Simulation summary

| crystal | case | method | result |
|---|---|---|---|
| AlH3(N(CH3)3) adsorbed on Al-terminated θ-CuAl2(001) precovered with 1.1 hfac per nm² | 1.83 nm² cell, hfac: hexafluoroacetylacetonate | rev-vdW-DF2 | shortest bond from adsorbate Al to surface Cu 2.56 Å; shortest bond from adsorbate Al to surface Al 2.79 Å; shortest bond from adsorbate H to surface Al 1.73 Å; Al-N bond length within the adsorbate 2.08 Å; C-N bond length within the adsorbate 1.49 Å; longest Al-H bond length within the adsorbate 1.82 Å |
| Al(CH3CH(CH2)CH3)(Me-amd) adsorbed on Al/Cu-terminated η2-CuAl(001) (axes b < c < a) | Me-amd: N,N'-dimethylacetamidinate | rev-vdW-DF2 | shortest bond from adsorbate Al to surface Cu 2.42 Å; shortest bond from adsorbate Al to surface Al 2.89 Å; shortest bond from adsorbate N to surface Al 1.98 Å; shortest bond from adsorbate C to surface Al 2.08 Å; longest Al-C bond length within the adsorbate 2.53 Å; longest C-C bond length within the adsorbate 1.54 Å |